Relaxed structures from a DFT study of RuSi (Pm-3m); in shear on (110) along [1-10]

They can include metastable forms, forms that only their symmetry keeps from distorting, and reference structures, such as a clean host or a free molecule. Many lattices were held, and may come from another functional.

The crystal (RuSi), relaxed in r2SCAN with its shear strain held at 1.4% and its other strains free:
{"group": "P2/m", "cell": {"a": 2.893, "b": 2.913, "c": 2.934, "beta": 90.02}, "sites": [["Ru", "1a", 0, 0, 0], ["Si", "1h", 0.5, 0.5, 0.5]]}

The crystal (RuSi), relaxed in r2SCAN with its shear strain held at 3.5% and its other strains free:
{"group": "P2/m", "cell": {"a": 2.865, "b": 2.912, "c": 2.966, "beta": 90.17}, "sites": [["Ru", "1a", 0, 0, 0], ["Si", "1h", 0.5, 0.5, 0.5]]}

The crystal (RuSi), relaxed in r2SCAN with its shear strain held at 7% and its other strains free:
{"group": "P2/m", "cell": {"a": 2.82, "b": 2.909, "c": 3.023, "beta": 90.7}, "sites": [["Ru", "1a", 0, 0, 0], ["Si", "1h", 0.5, 0.5, 0.5]]}

The crystal (RuSi), relaxed in r2SCAN with its shear strain held at 10.5% and its other strains free:
{"group": "P2/m", "cell": {"a": 2.783, "b": 2.899, "c": 3.085, "beta": 91.49}, "sites": [["Ru", "1a", 0, 0, 0], ["Si", "1h", 0.5, 0.5, 0.5]]}

The crystal (RuSi), relaxed in r2SCAN with its shear strain held at 14% and its other strains free:
{"group": "P2/m", "cell": {"a": 2.753, "b": 2.881, "c": 3.153, "beta": 92.54}, "sites": [["Ru", "1a", 0, 0, 0], ["Si", "1h", 0.5, 0.5, 0.5]]}

The crystal (RuSi), relaxed in r2SCAN with its shear strain held at 17.5% and its other strains free:
{"group": "P2/m", "cell": {"a": 2.732, "b": 2.855, "c": 3.228, "beta": 93.49}, "sites": [["Ru", "1a", 0, 0, 0], ["Si", "1h", 0.5, 0.5, 0.5]]}

The crystal (RuSi), relaxed in r2SCAN with its shear strain held at 21% and its other strains free:
{"group": "P2/m", "cell": {"a": 2.712, "b": 2.824, "c": 3.305, "beta": 94.24}, "sites": [["Ru", "1a", 0, 0, 0], ["Si", "1h", 0.5, 0.5, 0.5]]}

The crystal (RuSi), relaxed in r2SCAN with its shear strain held at 19.25% and its other strains free:
{"group": "P2/m", "cell": {"a": 2.722, "b": 2.839, "c": 3.266, "beta": 93.83}, "sites": [["Ru", "1a", 0, 0, 0], ["Si", "1h", 0.5, 0.5, 0.5]]}

The crystal (RuSi), relaxed in r2SCAN with its shear strain held at 15.94% and its other strains free:
{"group": "P2/m", "cell": {"a": 2.741, "b": 2.867, "c": 3.194, "beta": 93.1}, "sites": [["Ru", "1a", 0, 0, 0], ["Si", "1h", 0.5, 0.5, 0.5]]}

The crystal (RuSi), relaxed in PBEsol with its shear strain held at 1.4% and its other strains free:
{"group": "P2/m", "cell": {"a": 2.891, "b": 2.911, "c": 2.932, "beta": 90.02}, "sites": [["Ru", "1a", 0, 0, 0], ["Si", "1h", 0.5, 0.5, 0.5]]}

The crystal (RuSi), relaxed in PBEsol with its shear strain held at 3.5% and its other strains free:
{"group": "P2/m", "cell": {"a": 2.862, "b": 2.91, "c": 2.964, "beta": 90.16}, "sites": [["Ru", "1a", 0, 0, 0], ["Si", "1h", 0.5, 0.5, 0.5]]}

The crystal (RuSi), relaxed in PBEsol with its shear strain held at 7% and its other strains free:
{"group": "P2/m", "cell": {"a": 2.818, "b": 2.906, "c": 3.02, "beta": 90.66}, "sites": [["Ru", "1a", 0, 0, 0], ["Si", "1h", 0.5, 0.5, 0.5]]}

The crystal (RuSi), relaxed in PBEsol with its shear strain held at 10.5% and its other strains free:
{"group": "P2/m", "cell": {"a": 2.78, "b": 2.896, "c": 3.082, "beta": 91.37}, "sites": [["Ru", "1a", 0, 0, 0], ["Si", "1h", 0.5, 0.5, 0.5]]}

The crystal (RuSi), relaxed in PBEsol with its shear strain held at 17.5% and its other strains free:
{"group": "P2/m", "cell": {"a": 2.729, "b": 2.846, "c": 3.227, "beta": 93.0}, "sites": [["Ru", "1a", 0, 0, 0], ["Si", "1h", 0.5, 0.5, 0.5]]}

The crystal (RuSi), relaxed in PBEsol with its shear strain held at 12.25% and its other strains free:
{"group": "P2/m", "cell": {"a": 2.765, "b": 2.887, "c": 3.116, "beta": 91.81}, "sites": [["Ru", "1a", 0, 0, 0], ["Si", "1h", 0.5, 0.5, 0.5]]}

The crystal (RuSi), relaxed in PBEsol with its shear strain held at 15.03% and its other strains free:
{"group": "P2/m", "cell": {"a": 2.744, "b": 2.867, "c": 3.173, "beta": 92.51}, "sites": [["Ru", "1a", 0, 0, 0], ["Si", "1h", 0.5, 0.5, 0.5]]}

The crystal (RuSi), relaxed in PBEsol with its shear strain held at 14% and its other strains free:
{"group": "P2/m", "cell": {"a": 2.751, "b": 2.875, "c": 3.152, "beta": 92.28}, "sites": [["Ru", "1a", 0, 0, 0], ["Si", "1h", 0.5, 0.5, 0.5]]}

The crystal (RuSi), relaxed in RPBE with its shear strain held at 1.4% and its other strains free:
{"group": "P2/m", "cell": {"a": 2.928, "b": 2.948, "c": 2.969, "beta": 90.02}, "sites": [["Ru", "1a", 0, 0, 0], ["Si", "1h", 0.5, 0.5, 0.5]]}

The crystal (RuSi), relaxed in RPBE with its shear strain held at 3.5% and its other strains free:
{"group": "P2/m", "cell": {"a": 2.899, "b": 2.947, "c": 3.002, "beta": 90.17}, "sites": [["Ru", "1a", 0, 0, 0], ["Si", "1h", 0.5, 0.5, 0.5]]}

The crystal (RuSi), relaxed in RPBE with its shear strain held at 7% and its other strains free:
{"group": "P2/m", "cell": {"a": 2.854, "b": 2.944, "c": 3.059, "beta": 90.72}, "sites": [["Ru", "1a", 0, 0, 0], ["Si", "1h", 0.5, 0.5, 0.5]]}

The crystal (RuSi), relaxed in RPBE with its shear strain held at 10.5% and its other strains free:
{"group": "P2/m", "cell": {"a": 2.816, "b": 2.935, "c": 3.121, "beta": 91.57}, "sites": [["Ru", "1a", 0, 0, 0], ["Si", "1h", 0.5, 0.5, 0.5]]}

The crystal (RuSi), relaxed in RPBE with its shear strain held at 17.5% and its other strains free:
{"group": "P2/m", "cell": {"a": 2.766, "b": 2.886, "c": 3.268, "beta": 93.53}, "sites": [["Ru", "1a", 0, 0, 0], ["Si", "1h", 0.5, 0.5, 0.5]]}

The crystal (RuSi), relaxed in RPBE with its shear strain held at 12.25% and its other strains free:
{"group": "P2/m", "cell": {"a": 2.801, "b": 2.926, "c": 3.156, "beta": 92.09}, "sites": [["Ru", "1a", 0, 0, 0], ["Si", "1h", 0.5, 0.5, 0.5]]}

The crystal (RuSi), relaxed in RPBE with its shear strain held at 15.08% and its other strains free:
{"group": "P2/m", "cell": {"a": 2.781, "b": 2.906, "c": 3.215, "beta": 92.96}, "sites": [["Ru", "1a", 0, 0, 0], ["Si", "1h", 0.5, 0.5, 0.5]]}

The crystal (RuSi), relaxed in RPBE with its shear strain held at 14% and its other strains free:
{"group": "P2/m", "cell": {"a": 2.788, "b": 2.915, "c": 3.192, "beta": 92.67}, "sites": [["Ru", "1a", 0, 0, 0], ["Si", "1h", 0.5, 0.5, 0.5]]}
